First-principles data

formula	case	theory	remark	result
planar-constrained hexagonal h-GaN with 12.5% of the cations replaced by Mg and 12.5% by Ge	stress-free, one quasi-random Ga36Mg6Ge6N48 cell	DFT-PBEsol	not checked against measurements	lattice parameter a 3.341 Å; lattice constant c 4.615 Å
rock-salt Al0.75Sc0.25N co-doped with 8.33 at.% Ca and 8.33 at.% Ti (cation basis)	stress-free, one quasi-random Al28Sc12Ti4Ca4N48 cell	DFT-r2SCAN	not checked against measurements	lattice parameter a 4.278 Å
perovskite SrZrO3 with 1 Zr substituting for Sr and 1 Sr vacancy per 8 formula units	lowest arrangement found, stress-free, space group Pmm2, pseudocubic axes a ≤ b ≤ c	r2SCAN+rVV10	not checked against measurements	lattice parameter a 4.031 Å; cell parameter along the b axis 4.073 Å; lattice parameter c 4.107 Å; V/Z 67.43 Å³; average bond angle at the anions bridging octahedra 152.4 °
polar orthorhombic (Pca21) ZrO2 with Al on 12.5% of the cation sites and compensating vacancies on 3.12% of the O sites	(111) film at 0% biaxial strain, one quasi-random Zr28Al4O62 cell	DFT-PBEsol	not checked against measurements; the polar phase is strongly distorted	lattice parameter a 5.232 Å; unit-cell edge b 4.994 Å; lattice constant c 5.070 Å
planar-constrained hexagonal h-Al0.67Sc0.33N with 2.08% of the cations replaced by Ca and 2.08% by Ti	stress-free, one quasi-random Al30Sc16TiCaN48 cell	DFT (LDA)	not checked against measurements	lattice parameter a 3.426 Å; lattice constant c 4.240 Å
polar orthorhombic Hf0.5Zr0.5O2 (space group Pca2_1) with 6.25% of the cations replaced by La and 3.12% of the anions replaced by H	stress-free, one quasi-random Hf15Zr15La2O62H2 cell	r2SCAN+rVV10	not checked against measurements	lattice parameter a 5.275 Å; unit-cell edge b 5.070 Å; lattice constant c 5.099 Å
Li/In co-doped zinc-blende ZnO (25% Li and 25% In, as fractions of cation sites)	stress-free, one quasi-random Zn24Li12In12O48 cell	r2SCAN+rVV10	not checked against measurements	lattice parameter a 4.604 Å
(Na, Ta) co-substituted perovskite CaTiO3 (4 Na on Ca sites and 4 Ta on Ti sites per 8 formula units)	one quasi-random cell, stress-free, space group P1, pseudocubic axes a ≤ b ≤ c	DFT-PBEsol	not checked against measurements	lattice parameter a 3.840 Å; cell parameter along the b axis 3.852 Å; lattice parameter c 3.859 Å; V/Z 57.07 Å³
(La, Sc) co-substituted perovskite CaTiO3 (4 La on Ca sites and 4 Sc on Ti sites per 8 formula units)	one quasi-random cell, stress-free, space group P1, pseudocubic axes a ≤ b ≤ c	r2SCAN+rVV10	not checked against measurements	lattice parameter a 3.930 Å; cell parameter along the b axis 3.938 Å; lattice parameter c 3.938 Å; V/Z 60.93 Å³
sphalerite-type Al0.75Sc0.25N with As on 2.08% of the anion positions	stress-free, one quasi-random Al36Sc12N47As cell	DFT-PBEsol	not checked against measurements	lattice parameter a 4.518 Å
Ca/Ta co-substituted Pca2₁ Hf0.5Zr0.5O2 (Ca on 6.25% of cation sites, Ta on 12.5% of cation sites)	stress-free, one quasi-random Hf13Zr13Ta4Ca2O64 cell	DFT-HSE06	not checked against measurements	lattice parameter a 5.264 Å; unit-cell edge b 5.040 Å; lattice constant c 5.080 Å
perovskite BaTiO3/BaSnO3 (110) superlattice	3 and 1 cation planes in turn, stress-free, space group Pmm2, pseudocubic axes a ≤ b	r2SCAN+rVV10	not checked against measurements	lattice parameter a 4.002 Å; cell parameter along the b axis 4.002 Å; lattice parameter c 4.101 Å; V/Z 65.67 Å³; average bond angle at the anions bridging octahedra 175.2 °
anatase TiO2 co-doped with 1 P on Ti and 1 N on O sites per 16 formula units	lowest arrangement found, stress-free, space group P1, the ideal anatase cell's axes a ≤ b	DFT-PBEsol	not checked against measurements	lattice parameter a 3.737 Å; cell parameter along the b axis 3.793 Å; lattice parameter c 9.634 Å; V/Z 34.14 Å³; maximum deviation of the cell angles from 90° 0.2 °
layered hexagonal (held flat) GaN with Mg on 16.7% of the cation sites and Zr on 16.7% of the cation sites	clamped to the wurtzite phase's (0001) plane at -2% biaxial strain, one quasi-random Ga32Mg8Zr8N48 cell	r2SCAN+rVV10	not checked against measurements	lattice parameter a 3.221 Å; lattice constant c 5.110 Å
rock salt AlN with Li on 8.33% of the cation sites and V on 8.33% of the cation sites	stress-free, one quasi-random Al40Li4V4N48 cell	DFT-r2SCAN	not checked against measurements	lattice parameter a 4.057 Å
ZnO, layered hexagonal, buckling suppressed by constraint, Ga dopant on 4.17% and compensating V_cation on 2.08% of cation sites	stress-free, one quasi-random Zn45Ga2O48 cell	DFT-r2SCAN	-	lattice parameter a 3.415 Å; lattice constant c 4.463 Å